crystal & system & method & remark & result \\
\hline
underdense amorphous InGaZnO$_{4}$ of density 4.75 g/cm³ & O atom (bonded to 2 In, 1 Ga and 1 Zn; 2.84 Å from the defect) at an O vacancy (charge 0; the missing O was bonded to 2 Ga and 1 Zn; nearest metals Ga at 2.1 Å, Ga at 2.4 Å, Zn at 2.6 Å, In at 3.6 Å and In at 3.6 Å) & DFT-r2SCAN & such values missed their lab check; a learned potential made the glass & NQCC C_Q for ¹⁷O 4.54 MHz; EFG asymmetry parameter η 0.04 \\
amorphous In-Ga-Zn oxide (In:Ga:Zn = 1:1:2) & O atom (bonded to 2 In and 2 Zn; 3.91 Å from the defect) at interstitial H (charge +1; as a hydroxyl; nearest metals Zn at 2.2 Å, Zn at 2.4 Å, Zn at 2.5 Å, Ga at 2.5 Å and In at 2.7 Å) & DFT-r2SCAN & such values missed their lab check; a learned potential made the glass; the sign means little, as η is near 1 & NQCC C_Q for ¹⁷O 1.74 MHz; EFG asymmetry parameter η 0.96 \\
amorphous Ga-Zn oxide (Ga:Zn = 1:2) & O atom (bonded to 1 Ga and 2 Zn at 1.80 to 1.93 Å), defect-free, quenched sample 1 & HSE06 on r2SCAN geometries & such values missed their lab check; a learned potential made the glass & NQCC C_Q for ¹⁷O 5.38 MHz \\
amorphous In-Ga-Zn-O (In:Ga:Zn = 2:3:1) & O atom (bonded to 3 In and 1 Zn at 2.00 to 2.36 Å), defect-free quenched configuration #1 & DFT-r2SCAN & such values missed their lab check; a learned potential made the glass & NQCC C_Q for ¹⁷O -1.97 MHz; EFG asymmetry parameter η 0.69 \\
amorphous In-Ga-Zn-O (In:Ga:Zn = 2:1:2) & O atom (bonded to 1 In, 1 Ga and 1 Zn; to 2 In, 1 Ga and 1 Zn without the defect; 2.78 Å from the defect) at an O vacancy (charge +2; the missing O was bonded to 1 In and 3 Zn; nearest metals Zn at 1.8 Å, Zn at 2.7 Å, In at 3.1 Å, Zn at 3.5 Å and Ga at 3.6 Å) & DFT-r2SCAN & such values missed their lab check; a learned potential made the glass; includes a lasting rearrangement of the glass & NQCC C_Q for ¹⁷O 2.29 MHz; EFG asymmetry parameter η 0.74 \\
indium gallium oxide (amorphous, 1 In per 1 Ga) & O atom (bonded to 3 In and 1 Ga; 2.88 Å from the defect) at an O vacancy holding one H (charge +1; as H on metal; the missing O was bonded to 1 In and 2 Ga; nearest metals Ga at 1.8 Å, In at 2.0 Å, Ga at 2.7 Å, Ga at 3.0 Å and In at 3.2 Å) & DFT-r2SCAN & such values missed their lab check; a learned potential made the glass; the sign means little, as η is near 1 & NQCC C_Q for ¹⁷O 2.46 MHz; EFG asymmetry parameter η 0.96 \\
amorphous In-Ga oxide (In:Ga = 2:1) & O atom (bonded to 1 In and 2 Ga; 3.28 Å from the defect) at an O vacancy holding two H (charge +2; as one H on metal and a hydroxyl; the missing O was bonded to 3 In and 1 Ga; nearest metals In at 2.1 Å, Ga at 2.1 Å, In at 2.4 Å, In at 2.6 Å and In at 3.3 Å) & DFT-r2SCAN & such values missed their lab check; a learned potential made the glass & NQCC C_Q for ¹⁷O 6.15 MHz; EFG asymmetry parameter η 0.10 \\
amorphous In-Ga-Zn-O (In:Ga:Zn = 2:1:3) & O atom (bonded to 2 Ga and 1 Zn; 3.14 Å from the defect) at interstitial H (charge +1; as a hydroxyl; nearest metals Zn at 2.3 Å, In at 2.3 Å, Zn at 2.4 Å, Ga at 2.7 Å and Zn at 3.0 Å) & LAK on r2SCAN geometries & such values missed their lab check; a learned potential made the glass & NQCC C_Q for ¹⁷O 4.28 MHz \\
amorphous In2O3 & O atom (bonded to 4 In; 3.07 Å from the defect) at interstitial H (charge +1; as a hydroxyl; nearest metals In at 2.6 Å, In at 2.6 Å, In at 2.6 Å, In at 3.1 Å and In at 3.5 Å) & DFT-r2SCAN & such values missed their lab check; a learned potential made the glass & NQCC C_Q for ¹⁷O -2.29 MHz; EFG asymmetry parameter η 0.57 \\
amorphous In-Ga-Zn oxide (In:Ga:Zn = 1:3:2) & O atom (bonded to 2 In and 1 Ga at 1.86 to 2.20 Å), defect-free, quenched sample 5 & LAK on r2SCAN geometries & such values missed their lab check; a learned potential made the glass & NQCC C_Q for ¹⁷O -3.84 MHz \\
indium zinc oxide (amorphous, 1 In per 3 Zn) & O atom (bonded to 1 In and 3 Zn; 3.07 Å from the defect) at an O vacancy (charge 0; the missing O was bonded to 4 Zn; nearest metals Zn at 1.5 Å, Zn at 1.9 Å, Zn at 2.2 Å, Zn at 2.3 Å and Zn at 3.3 Å) & DFT-r2SCAN & such values missed their lab check; a learned potential made the glass; includes a lasting rearrangement of the glass & NQCC C_Q for ¹⁷O -0.90 MHz; EFG asymmetry parameter η 0.26 \\